DFT results

trigonal Ta3Ba2NaO9 in P-3m1, Ba_{i}^{0}, 30-site supercell, all Δμ = 0 relative to the elemental phases
functional: SevenNet-0 (machine-learned potential)
defect formation enthalpy ΔHf: 10.13 eV

orthorhombic CuPd3Y4 in Pmm2, Pd_{i}^{0}, 32-site supercell, all Δμ = 0 relative to the elemental phases
functional: LDA
remark: doubtful: it includes the strain energy of another functional's geometry
defect formation enthalpy ΔHf: -0.67 eV

monoclinic Co3FeB4 in Pm, V_{Co}^{0} (site 2 of 3), 32-site supercell, all Δμ = 0 relative to the elemental phases
functional: r2SCAN
defect formation enthalpy ΔHf: 1.52 eV

cubic Ga2RhLi in Fm-3m, Li_{Rh}^{0}, 64-site supercell, all Δμ = 0 relative to the elemental phases
functional: HSE06
remark: doubtful: it includes the strain energy of another functional's geometry
defect formation enthalpy ΔHf: 1.75 eV

tetragonal Pt3RuSr2Ge4 in P-4m2, Pt_{i}^{0}, 30-site supercell, all Δμ = 0 relative to the elemental phases
functional: r2SCAN+D3(BJ)
defect formation enthalpy ΔHf: 1.68 eV

trigonal Zr2HfS6 in P-3m1, V_{S}^{0} (next to 3 S and 4 Zr), 36-site supercell, all Δμ = 0 relative to the elemental phases
functional: PET-OMAD-S+D3(BJ) (machine-learned potential)
defect formation enthalpy ΔHf: 0.89 eV

cubic Co4HfSc in F-43m, V_{Hf}^{0}, 24-site supercell, all Δμ = 0 relative to the elemental phases
functional: MACE-MPA-0 (machine-learned potential)
defect formation enthalpy ΔHf: 2.28 eV

La6Ge2AsTe3 in P-1, neutral La vacancy (next to 2 As, 1 Ge and 3 Te), 36-atom cell, from the pure elements
functional: r2SCAN
defect formation enthalpy ΔHf: 4.16 eV

2H-vanadium diselenide, H_{i}^{0}, in the vanadium-rich limit, using a cell of 24 atoms
functional: N12
remark: doubtful: it includes the strain energy of another functional's geometry
defect formation enthalpy ΔHf: -0.17 eV

Pd5Ag4 in I4/mmm, neutral Ag vacancy, 27-atom cell, Ag-rich
functional: HSE06
remark: doubtful: it includes the strain energy of another functional's geometry
defect formation enthalpy ΔHf: 1.40 eV

Sc2Ru3Ni in R-3m, neutral O interstitial, 24-atom cell, from the pure elements
functional: r2SCAN
defect formation enthalpy ΔHf: -1.67 eV

cubic Zr7Te in Fm-3m, H_{i}^{0}, in the zirconium-rich limit, using a cell of 32 atoms
functional: r2SCAN+SOC
remark: doubtful: it includes the strain energy of another functional's geometry
defect formation enthalpy ΔHf: -0.53 eV

trigonal CuMgNaF6 in P312, V_{F}^{0}, 27-site supercell, all Δμ = 0 relative to the elemental phases
functional: HSE06
remark: doubtful: it includes the strain energy of another functional's geometry
defect formation enthalpy ΔHf: 1.78 eV

cubic AlCr6P in Pm-3, V_{Al}^{0}, 32-site supercell, all Δμ = 0 relative to the elemental phases
functional: LDA
remark: doubtful: it includes the strain energy of another functional's geometry
defect formation enthalpy ΔHf: 3.19 eV

rhombohedral RhSrBaGe in R3m, V_{Ba}^{0}, 28-site supercell, all Δμ = 0 relative to the elemental phases
functional: PBEsol
defect formation enthalpy ΔHf: 2.02 eV

orthorhombic ZnMgO2 in Pmc2_1, V_{O}^{0} (site 2 of 2), 32-site supercell, all Δμ = 0 relative to the elemental phases
functional: SevenNet-0 (machine-learned potential)
defect formation enthalpy ΔHf: 5.47 eV